Calculated properties

amorphous In-Zn-O with In:Zn = 2:1, In atom (bonded to 5 O; 3.90 Å from the defect) at an O vacancy holding two H (charge +2; as one H on metal and a hydroxyl; the missing O was bonded to 4 In; nearest metals In at 2.1 Å, In at 2.2 Å, In at 2.7 Å, In at 3.1 Å and In at 3.5 Å) by r2SCAN (remark: such values missed their lab check, which had only other elements; a learned potential made the glass) -> C_Q(¹¹⁵In) -126 MHz, EFG asymmetry parameter η 0.17
gaseous AsO2Br, name: bromodioxoarsenic by ωB97M-V without VV10//ωB97X-D3(BJ) (remark: not checked against measurements) -> mean static electronic polarisability 8.39 Å3
diamond cubic Si (#227), interstitial Mn atom, in the lowest form on its migration path by PBEsol (remark: the same calculation in r2SCAN missed its lab check) -> relaxation volume ΔV_rel of the +1 charge state, Fermi energy at the valence band edge 2.9 Å3, relaxation volume for q = +1, EF at the CBM -0.1 Å3
amorphous HfO₂ with 6.7 OH/nm², (cyclopentadienyl)tris(dimethylamido)hafnium adsorbed on a full inhibitor layer of butyltrihydroxysilane (bound by Si(nBu)(OH)3 + OH* → SiC4H11O3* + H2O; 4.2 per nm²), 1.19 nm² cell, gas at 10 Pa by transition-state theory on ωB97M-V//r²SCAN+rVV10 (remark: not checked against measurements; one patch of a glass that a learned potential made; the reference layer relaxed to a lower form; with estimated vibrations) -> log10 of the equilibrium fractional coverage of the molecular (non-dissociated) precursor state at 250 °C, ignoring its reactions -6.8
GaN(0001), with NH2 on three in four of the top Ga atoms and NH3 on the rest, band of the torsion of NH2 bonded to Ga (the 4th highest in wavenumber of 4 such; 2 modes per cell), 1.0 nm² cell by PBEsol (remark: not checked against measurements; the slab has an unscreened polarization field; less sure, as it couples to atoms that were held) -> surface-normal component of the infrared intensity per cell 0.0 km/mol
α-cristobalite SiO2(101) with 4.9 single silanols per nm², etch step (*O)3Si(OH) + HF(g) → (*O)3SiF + H2O(g) (HF replacing OH, with a neighbouring group of the surface as the proton's relay), 1.63 nm² cell by transition-state theory on rev-vdW-DF2//r²SCAN+rVV10 (remark: r2SCAN+rVV10 missed its lab check on barriers) -> common logarithm of the reaction frequency per free site in s⁻¹ at 25 °C, gas supplied at 1 Torr -18.2, common logarithm of the reaction frequency per free site in s⁻¹ at 250 °C, gas supplied at 1 Torr -9.9, common logarithm of the reaction frequency per free site in s⁻¹ at 600 °C, gas supplied at 1 Torr -5.4, log10 of the first-order rate constant in s⁻¹ for reaction of the adsorbed reactant at 25 °C -18.0, log10 of the first-order rate constant in s⁻¹ for reaction of the adsorbed reactant at 250 °C -5.3, log10 of the first-order rate constant in s⁻¹ for reaction of the adsorbed reactant at 600 °C 1.4
Ti(C₆H₆)₂/TiN(100) with mixed N/Ti termination by detailed balance with unit sticking on optB88-vdW//rev-vdW-DF2 (remark: the same calculation in rev-vdW-DF2 missed its lab check on binding energies) -> log10 k_des (s⁻¹) at 200 °C 5.9, log10 k_des (s⁻¹) at 300 °C 7.7, log10 k_des (s⁻¹) at 400 °C 9.0
CH₃CH₂OH* dissociation to CH₂CH₂OH* and H* on the Ru(0001) surface with 1.9 preadsorbed EtCp ligands per nm², 1.59 nm² cell by rev-vdW-DF2 (remark: this method missed its lab check on clean surfaces' barriers; it binds differently on the clean surface; the clean surface's cell may differ in width) -> change in transition-state energy from the clean surface, with both energies relative to the gas 0.49 eV
CHCHCC on the Al-terminated (110) surface of Al₃Ti by rev-vdW-DF2 (remark: this method missed its lab check) -> formation energy relative to CH₄(g) and H₂(g) 5.31 eV
Sc,Ta-codoped polar orthorhombic HfO₂ (Pca2₁) with 3.12% Sc and 3.12% Ta on the cation sites, stress-free, one quasi-random Hf30ScTaO64 cell, single domain, axis 1 the long one and 3 along the polarization as counted from fluorite by r²SCAN+rVV10 (remark: not checked against measurements) -> e33 -1.38 C/m2, e31 -1.63 C/m2, e32 -1.46 C/m2, e15 -0.25 C/m2, e24 0.64 C/m2
amorphous InGaZnO₄ with 6.9 OH/nm², reaction O-H* + ZnEt2 → O-ZnEt* + C2H6 (first ligand exchange), 1.16 nm² cell by transition-state theory on r²SCAN+rVV10 (remark: this method missed its lab check on barriers; one patch of a glass that a learned potential made) -> log₁₀ of the first-order rate constant for reaction from the adsorbed state, in s⁻¹, at 100 °C 6.7, log₁₀ of the first-order rate constant for reaction from the adsorbed state, in s⁻¹, at 200 °C 8.0, log₁₀ of the first-order rate constant for reaction from the adsorbed state, in s⁻¹, at 300 °C 8.8, log₁₀ of the first-order rate constant for reaction from the adsorbed state, in s⁻¹, at 400 °C 9.4
gas-phase dissociative ionization e⁻ + Hacnac → CH3C(O)CHC(CH3)NH + CH3⁺ + 2 e⁻, parent molecule: 4-methylamino-3-penten-2-one by PBE0-D3(BJ)//ωB97X-D3(BJ) -> Eth (thermochemical, 0 K) 13.37 eV
amorphous Ga-Zn oxide (Ga:Zn = 1:1), Ga atom (neighbours O at 1.81, 1.84, 1.88 and 1.90 Å; nearest metal Zn at 3.03 Å; 4.19 Å from the defect) at an O vacancy (charge +1; the missing O was bonded to 2 Ga and 1 Zn; nearest metals Ga at 1.6 Å, Ga at 1.8 Å, Zn at 2.5 Å, Ga at 3.0 Å and Zn at 3.3 Å) by r2SCAN (remark: not checked against measurements; a learned potential made the glass; this method's Ga and In couplings were 30 to 70% too small in two measured radicals; the isotropic part lacks core polarization; this form is never the stable one in HSE06) -> A_iso(⁶⁹Ga) 75.7 MHz, smallest-magnitude ⁶⁹Ga A-tensor principal value 71.0 MHz, gallium-69 principal hyperfine parameter A of intermediate magnitude 71.5 MHz, ⁶⁹Ga hyperfine coupling Azz (largest-magnitude principal value) 84.5 MHz
interstitial C atom beneath the TaSi₂(101̄2) surface with Si termination, 1.0 C atoms/nm², most stable site 2.15 to 4.3 Å deep by r²SCAN+rVV10 on rescaled rev-vdW-DF2 geometries (remark: the same calculation in rev-vdW-DF2 missed its lab check on pure metals) -> absorption energy (μ_C = E(CH₄) − 2 E(H₂), gas-phase references, exothermic negative) 4.47 eV, relative energy vs. surface C 2.39 eV
clean α-Al₂O₃(0001), C atom (bonded to 3 H and Si; C-Si 1.85 Å) of intact adsorbed SiMe2(NMe2)2, coverage 0.73 per nm² by r²SCAN+rVV10 (remark: at best metastable, as a reacted form is lower) -> bond distance R(C–H) 1.09 Å, Δz above the uppermost heavy atom of the adsorbate-free surface 2.6 Å
one Ir atom on a free-standing 1H-MoSe₂ sheet with an O impurity on one Se site of the upper surface, at its deepest site by r²SCAN+rVV10 -> signed height from the midplane of the layer, positive above 1.30 Å, net Bader charge of Ir -0.34 e, m_Hirshfeld(Ir) 0.26 Bohr magnetons, net magnetic moment (spin) 1 Bohr magnetons, nearest-neighbour Ir–Mo distance 2.23 Å, nearest-neighbour Ir–Se distance 2.34 Å
diamond (C), B-vacancy complex, in its lowest form at each charge by HSE06 -> lowest eigenvalue of the elastic dipole tensor in charge state -1, with the Fermi level at the VBM (positive for lattice expansion) -8.6 eV, middle eigenvalue of the elastic dipole tensor, charge state -1, EF at the valence band maximum (positive for lattice expansion) 9.4 eV, highest elastic dipole principal value for the defect with charge -1, Fermi level at the top of the valence band (expansion positive) 9.4 eV
CH₃C/Ti₅Si₃(0001) with mixed Si/Ti termination by r²SCAN+rVV10//rev-vdW-DF2 (remark: the same calculation in rev-vdW-DF2 missed its lab check; run without spin, with rev-vdW-DF2's change with spin added; the program warned about an electronic state) -> formation energy relative to CH₄(g) and H₂(g) 0.82 eV
amorphous TiO₂ with 4.1 OH/nm², reaction O-H* + MoO2Cl2 → O-MoO2Cl* + HCl at a full inhibitor layer of (dimethylamino)trimethylsilane (bound by SiMe3(NMe2) + H* → SiC3H9* + C2H7N; 3.4 per nm²), less one molecule per cell,, 1.46 nm² cell by r²SCAN+rVV10 (remark: one patch of a glass that a learned potential made) -> atoms-in-molecules (AIM) charge of the reacting H atom at the transition state 0.53 e, atoms-in-molecules (AIM) charge of the reacting Mo atom at the transition state 2.60 e, atoms-in-molecules (AIM) charge of the reacting Cl atom at the transition state -0.61 e
formation of MoO(SiF₃)F₃ from MoOF₄ and SiF₂ via gas-phase insertion by ωB97X-D3(BJ) -> Mo···F distance for the cleaved bond in the product 3.34 Å, Mayer bond index for the cleaved Mo-F bond in the product 0.02, new Mo–Si bond length in the product 2.54 Å, MBO(Mo–Si) for the new bond in the product 0.89, new Si–F bond length in the product 1.58 Å, MBO(Si–F) for the new bond in the product 1.17
Ni(100) substrate with a pseudomorphic Ru coating by rev-vdW-DF2 (remark: the same calculation in r2SCAN+rVV10 missed its lab check on wetting) -> energy per atom to add ML 1, referenced to strain-free bulk metal (negative if wetting) 0.58 eV, differential formation energy per atom of monolayer 2 (reference: unstrained bulk metal) 0.64 eV, differential formation energy per atom of monolayer 3 (reference: unstrained bulk metal) 0.45 eV, change in surface energy on adding the first monolayer, relative to the bulk metal 1.52 J/m^2, Eb per atom at 1 ML vs. free atoms (positive = bound) 6.58 eV, energy of the substrate-capped first monolayer relative to the uncapped overlayer, per film atom -0.09 eV
GaAs(001)-β2(2×4), clean, reaction P2(g) → P2* (adsorption of a growth species), 2.55 nm² cell by ωB97M-V//r²SCAN+rVV10 (remark: not checked against measurements) -> ΔE_ads (negative when energetically favorable) -0.88 eV
otherwise clean Si(001)-2×1 with one P atom in the nearest like top site not bonded to the site, reaction SiH2Cl* → SiH2* + Cl* (decomposition of an adsorbed fragment; the group's Cl moves to a surface Si atom that is three or more bonds from its site, and its Si atom bonds to a surface Si atom that is two bonds from its site) at the two atoms of one dimer (Si-SiH2Cl and Si-Cl), 2.36 nm² cell by transition-state theory on HSE06-D3(BJ)//r²SCAN+rVV10 (remark: r2SCAN+rVV10 missed its lab check on barriers; a state with two lone dangling bonds may have a lower, spin-polarized form) -> log10 of the rate constant in s⁻¹ from the start of the path at 400 °C 7.6, log10 of the rate constant in s⁻¹ from the start of the path at 600 °C 8.6, log10 of the rate constant in s⁻¹ from the start of the path at 800 °C 9.2, log10 of the rate constant in s⁻¹ from the start of the path at 1000 °C 9.6
Zn-for-Mo substitution in a freestanding 2H-phase MoTe₂ monolayer by dielectric-dependent range-separated hybrid r²SCAN (remark: such values missed their lab check) -> (+/0) charge transition level above the VBM 0.44 eV, (+/0) charge transition level below the CBM 1.47 eV, Fermi-level position of the +1/0 charge-state transition, with the vacuum level as zero -4.96 eV, (0/−) charge transition level above the VBM 1.10 eV, (0/−) charge transition level below the CBM 0.81 eV, Fermi-level position of the 0/-1 charge-state transition, with the vacuum level as zero -4.30 eV